First-principles data

Compound, Symmetry, System, Theory, Remark, Result
amorphous In-Ga-Zn oxide (In:Ga:Zn = 1:1:2), -, "O atom (bonded to 2 In, 1 Ga and 1 Zn; 3.59 Å from the defect) at interstitial H (charge -1; as H on metal; nearest metals Zn at 1.7 Å, In at 1.9 Å, Ga at 2.9 Å, Zn at 3.4 Å and Zn at 3.5 Å)", HSE06 on r2SCAN geometries, such values missed their lab check; a learned potential made the glass; usually not the lowest form at this charge, C_Q(¹⁷O) -4.40 MHz
diamond cubic Si, Fd-3m, "interstitial Fe, charge 0, spin 1, about Td symmetry, nucleus: Fe with 10 Si at 2.39 to 2.74 Å, part of the defect and with the most spin", r2SCAN on HSE06 geometries, "transition-metal guests' couplings missed their lab check; the orbital term is left out, and may be large", isotropic ⁵⁷Fe hyperfine coupling constant A_iso -13.3 MHz; anisotropic ⁵⁷Fe hyperfine coupling constant b (A∥ = a + 2b) 0.00 MHz
"Si0.5Ge0.5(100)-(2×1), initially with one H on each dimer atom, in which 6.5 H per nm² have been swapped for F", -, "reaction H(surface) + HF(g) → F(surface) + H2(g), cell area 1.23 nm²", RPBE//r2SCAN+rVV10, "r2SCAN+rVV10 missed its lab check on metals; a rebuilt layer, which a real surface needn't reach; one random arrangement of the alloy", "mean differential reaction energy over the range from zero to this coverage -0.68 eV; coverage-averaged reaction energy, 4.9 nm⁻² → this coverage -0.39 eV"
Zr5Sb3As, "P63/mcm, No. 193", structure optimized with r2SCAN, HSE06 hybrid DFT, -, Sharvin conductance per unit area through the (0001) plane 0.479 ×10¹⁵ S/m²; Sharvin conductance per unit area through the (10-10) plane 0.368 ×10¹⁵ S/m²; Sharvin conductance per unit area through the (11-20) plane 0.373 ×10¹⁵ S/m²; Sharvin conductance per unit area through the (10-11) plane 0.452 ×10¹⁵ S/m²
Sc-substituted wurtzite GaN (16.7% cation-site substitution), -, "no applied stress, one quasirandom Ga40Sc8N48 supercell, single-domain homogeneous reversal by way of the h-BN-type structure", r2SCAN meta-GGA, the same calculation in r2SCAN+rVV10 missed its lab check; real films switch at far lower fields, "ideal coercive field from the steepest point of the switching energy profile, forward 30.9 MV/cm; ideal coercive field from the steepest point of the switching energy profile, backward 30.9 MV/cm"
hexagonal La2O3, P-3m1, "Mn on La's site, net spin 2 μB at charge +4 and 1 μB at charge +3", HSE06 hybrid DFT, the spin is unsure; may be a broken-symmetry spin state; such values missed their lab check, "Franck–Condon relaxation energy in charge state +4 after a vertical transition from charge state +3 0.94 eV; SHR in charge state +4, from the geometry of charge state +3 40; effective phonon energy at charge +4, +4/+3 configuration coordinate 18 meV; Franck–Condon relaxation energy in charge state +3 after a vertical transition from charge state +4 1.18 eV; SHR in charge state +3, from the geometry of charge state +4 48; effective phonon energy at charge +3, +4/+3 configuration coordinate 20 meV"
gas-phase dissociative electron attachment e⁻ + Sn(NHMe)(NEtMe) → Sn(NHMe)⁻ + NEtMe, -, -, B2GP-PLYP-D3(BJ)//ωB97X-D3(BJ), not checked against measurements, thermodynamic energy threshold E_thr at 0 K 2.18 eV
HF-assisted hydrolysis of the Si–Cl bond in SiCl(OH)2-Cl in aqueous solution, -, "explicit solvation by 3 further H2O, 1 mol dm⁻³ etchant, by an associative mechanism", ωB97M-V/SMD//B3LYP-D4, this method missed its lab check, Δ‡G at 25 °C (greatest increase from the reactants or any preceding local minimum) 44.8 kJ mol⁻¹; common logarithm of the transition-state theory (TST) rate per bond per second in 1 molar etchant at 25 °C 5.0; log10 of the dilute-limit bimolecular TST rate constant per bond in M⁻¹ s⁻¹ at 25 °C 5.0
Ti3 cluster on Cu(100), -, "lowest-energy structure found, unreacted with the surface", r2SCAN+rVV10, this method missed its lab check, energy released per atom when isolated adatoms aggregate into the cluster (positive if exothermic) 0.55 eV; detachment energy of one atom to an isolated adatom 1.01 eV; ΔE per atom relative to bulk metal 0.88 eV; Eb = (E_slab + n E_atom − E_cluster/slab)/n 4.00 eV
AlN (aluminium nitride), -, "O substitutional on N complexed with an Al vacancy defect, charge +1, spin 3/2, about Cs symmetry, nucleus: Al with 4 N at 1.87 to 1.89 Å, 1.89 Å from the atom with the most spin", HSE06 hybrid DFT, a state with opposed spins is lower; the ground state is unsure; the isotropic part lacks core polarization, smallest-magnitude principal component of A(²⁷Al) -8.96 MHz; intermediate-magnitude principal value of the ²⁷Al hyperfine tensor -9.98 MHz; ²⁷Al principal hyperfine constant Aii (largest in magnitude) -10.1 MHz
gas-phase reaction SiF4 + NH3 → SiF3(NH2) + HF, -, -, ωB97M-V//PBE0-D3(BJ), not checked against measurements; the barrier from the reactants' complex may be much higher, "Δ‡H (one step, 298 K, from separated reactants) 100.3 kJ mol⁻¹; one-step free-energy barrier at T = 298 K and p = 1 bar, measured from the isolated reactants 141 kJ mol⁻¹; one-step free-energy barrier at T = 500 K and p = 1 bar, measured from the isolated reactants 169 kJ mol⁻¹; one-step free-energy barrier at T = 700 K and p = 1 bar, measured from the isolated reactants 197 kJ mol⁻¹"
Cl* on Ru(0001) with 23.6 pre-adsorbed B* per nm², -, A = 1.02 nm², r2SCAN+rVV10//rev-vdW-DF2, the same calculation in rev-vdW-DF2 missed its lab check on clean surfaces; the surface itself rearranges; the layer has a lower arrangement that the search missed; the search may have missed a lower arrangement of the layer, E_ads (negative if bound) -3.33 eV; adsorption energy relative to that on the clean surface (positive = destabilized) 0.87 eV
regular Si-O bond near the a-SiO2/a-InGaZnO4 interface, -, "0.4 Å into the amorphous InGaZnO4 from interface 1, total charge 0, reaction: Si-O + H2S → Si-SH + H-O", RPBE, one path at one site in one model; not checked against measurements, "forward energy barrier 3.15 eV; back-reaction barrier, Eb,rev 1.75 eV; energy of reaction (final minus initial state) 1.40 eV"
gaseous Mo(Me-amd)3, -, "Me-amd: N,N'-dimethylacetamidinato", PBE0-D3(BJ), -, energy of the doublet relative to the quartet 58.7 kJ/mol
shorted metal-ferroelectric-metal structure of Pca2_1 Hf0.5Zr0.5O2(001) with W(110) as top and bottom electrodes, -, "8 cation planes thick, ordered alloy, bcc W strained to fit the film, abrupt single-domain model, polarization counted from cubic fluorite, with W in place of all the outermost cations and 1 O added for each outermost cation at its top interface, polarized toward the top interface", spin-polarized r2SCAN+rVV10 on geometries relaxed without spin, the same calculation in HSE06 missed its lab check, electron barrier height for polarization directed away from the interface 1.59 eV; n-type SBH (polarization into the interface) 1.38 eV; φBp at the interface where P points from the electrode into the film 3.03 eV; hole barrier Φh at the interface with positive bound polarization charge 3.24 eV
β-MoSi2, P6222, "Te on Si's site, in the growth that favours it most, with chemical potentials relative to the elements of -0.28 eV for Te and -0.49 eV for Si", r2SCAN with HSE06 band edges, an unsure finite-size correction; not checked against measurements, formation energy at the VBM for charge state +2 3.65 eV; defect formation energy with EF halfway between the VBM and CBM 4.18 eV
"NH3 adsorbed on the silicon-terminated (021) face of the C49 polymorph of TiSi2 (a axis shortest, b axis longest)", -, -, optB88-vdW//rev-vdW-DF2, the same calculation in rev-vdW-DF2 missed its lab check, E_ads (negative if bound) -0.75 eV
surface reaction *HBr → *Br + *H on the Mo(110) surface already carrying 3.6 bromine atoms per nm², -, A = 1.12 nm², harmonic transition-state theory on RPBE//rev-vdW-DF2, any barrier to entering the layer is left out; the saddle is mainly another motion than the bond's breaking, "log10 of the reactive sticking coefficient at 300 °C, neglecting site blocking by the layer -3.7"
non-crystalline In–Ga–Zn oxide with [In]:[Ga]:[Zn] = 1:2:1, -, "Ga atom (neighbours O at 1.86, 1.87 and 1.94 Å; H at 2.19 Å; nearest metal Zn at 2.72 Å; 1.88 Å from the defect) with the most spin in its sphere at an O vacancy holding one H (charge 0; as H on metal; the missing O was bonded to 2 In and 1 Ga; nearest metals Zn at 1.7 Å, Ga at 1.9 Å, In at 2.4 Å, In at 2.5 Å and In at 3.8 Å)", r2SCAN meta-GGA, not checked against measurements; a learned potential made the glass; it may ionize in a larger cell; this method's Ga and In couplings were 30 to 70% too small in two measured radicals; the isotropic part lacks core polarization; this form is never the stable one in HSE06, isotropic component of the ⁶⁹Ga hyperfine coupling tensor 2507 MHz; principal value of A(⁶⁹Ga) with the smallest magnitude 2453 MHz; ⁶⁹Ga hyperfine tensor eigenvalue of second-largest magnitude 2453 MHz; largest-magnitude principal value of the ⁶⁹Ga hyperfine tensor 2617 MHz
"free-standing HfO2 slab (parent phase: polar orthorhombic Pca21, orientation: (101), cation layers: 8)", -, "c-axis polarization, per 36 Å² cell: 2 extra F⁻ on the positive side, 2 F in place of O on the negative side", r2SCAN+rVV10, not checked against measurements; it may have no barrier to the lower form; only metastable, "cation interlayer distance d_1,2, counted from the positive polar face 1.535 Å; cation interlayer distance d_2,3, counted from the positive polar face 1.930 Å; cation interlayer distance d_3,4, counted from the positive polar face 1.678 Å; cation interlayer distance d_4,5, counted from the positive polar face 1.870 Å; cation interlayer distance d_5,6, counted from the positive polar face 1.761 Å; cation interlayer distance d_6,7, counted from the positive polar face 1.845 Å"
reaction Co(CO)* → Co* + CO* on Co/Si-terminated CoSi(100) precovered with 13.7 Si per nm², -, A = 1.17 nm², harmonic transition-state theory on RPBE//rev-vdW-DF2, "an adsorbed state may be short-lived; the barrier may be too high, as the path starts above the reactants' lowest state; the saddle has no imaginary mode on a rigid slab", log10 of the reverse reaction rate per site in s⁻¹ at unit coverages and 300 °C 9.5
"HfO2 with the monoclinic P21/c structure, Mg acceptors on 3.12% of the cation sublattice, O-site vacancies (1.56%) providing charge compensation", -, "unstressed, disorder represented by a single Hf31MgO63 quasirandom cell", DFT-LDA, not checked against measurements, "smallest pseudocubic lattice constant 5.053 Å; pseudocubic lattice parameter bpc, with apc ≤ bpc ≤ cpc 5.133 Å; largest of the three pseudocubic cell lengths 5.216 Å"
bare (110) face of tungsten, -, "reaction HfCl4 → HfCl3* + Cl* at a full inhibitor layer of butanethiol (bound by BuSH → C4H9* + S* + ½ H2; 2.7 per nm²), less one molecule per cell,, supercell area of 1.48 nm²", optB88-vdW//r2SCAN+rVV10, not checked against measurements; an unconfirmed saddle, "transition-state level, with the zero of energy at the separated reactants -2.08 eV; shift of the transition-state energy by the inhibitor, inhibited less uninhibited surface, each at its best site 0.36 eV"
amorphous oxide of In and Ga in the atomic ratio 1:5, -, "O atom (bonded to 3 In and 1 Ga; to 2 In and 1 Ga without the defect; 2.48 Å from the defect) at interstitial H (charge -1; as H on metal; nearest metals Ga at 1.6 Å, In at 2.5 Å, Ga at 3.0 Å, Ga at 3.2 Å and Ga at 3.5 Å)", LAK on r2SCAN geometries, such values missed their lab check; a learned potential made the glass; usually not the lowest form at this charge, C_Q(¹⁷O) 1.40 MHz